First-principles data

crystal & symmetry & case & method & remark & result \\
\hline
Cu2In2S3Te & C2 & Ag at the Cu position (Ag_Cu), 1 out of 8 & evGW0@r2SCAN & - & theoretical widest band gap in the vicinity of the Fermi level 0.293 eV; theoretical HOMO-LUMO gap 0.293 eV \\
Sc8As3PSe4 & R-3m & S at the Se position (S_Se) (site 1 of 2), 1 out of 8 & hybrid DFT (HSE06) & - & electronic density of states near the Fermi level (within about 0.4 eV) 0.328 states/eV per atom \\
Ge2AlTaO6 & - & Bi at the Ge position (Bi_Ge) in a sheet, 1 out of 6 & DFT (LDA) & doubtful & CBM depth below vacuum 3.5 eV \\
TiSn3S7Se & R3m & neutral Sn vacancy (V_Sn), cell size N_atoms = 24 & hybrid DFT (HSE06) & - & theoretical widest band gap in the vicinity of the Fermi level 1.615 eV; theoretical HOMO-LUMO gap 1.615 eV \\
Ti4NiAl7 & Immm & neutral Al vacancy (V_Al) (next to 6 Al, 2 Ni and 4 Ti), 36-site supercell, all Δμ = 0 relative to the elemental phases & PET-MAD-S 1.6 (machine-learned potential) & - & formation energy 2.5 eV \\
Sr2Al2O5 & Ima2 & - & DFT (PBEsol) & - & cell volume per atom 12 Å³/atom \\
Ni5GeSi & P4/mmm & neutral Ni vacancy (V_Ni) (11-fold site), cell size N_atoms = 28 & DFT (PBEsol) & - & electronic density of states near the Fermi level (within about 0.4 eV) 0.462 states/eV per atom \\
Cs2LiAgBr3Cl & P4mm & - & DFT (PBEsol) & - & formation energy from the elements -1.5 eV per atom \\
Ba2UMnO6 & Fm-3m & - & HISS & - & theoretical HOMO-LUMO gap 2.649 eV; maximum site-projected spin moment 4.121 Bohr magnetons \\
Ru2Co3NiAl6 & Pmmm & neutral Ni-on-Al antisite (next to 6 Al, 4 Co, 2 Ni and 2 Ru), 24-atom cell & DFT (r2SCAN) & doubtful & electronic density of states near the Fermi level (within about 0.4 eV) 0.459 states/eV per atom; spin polarization near the Fermi level -5.07 %; net spin magnetization integrated over the cell 2.953 Bohr magnetons; maximum site-projected spin moment 0.952 Bohr magnetons \\
Mg4Rh3Ni & R-3m & Sn at the Mg position (Sn_Mg) (next to 3 Ni and 5 Rh), 1 out of 16 & rev-vdW-DF2 & - & electronic density of states near the Fermi level (within about 0.4 eV) 0.549 states/eV per atom \\
MgNbCo2 & P4/mmm & (110) surface plane, 4.3 Å thick film & hybrid DFT (HSE06) & doubtful: it includes the strain energy of another functional's geometry & surface energy per unit area 2.0 J/m^2 \\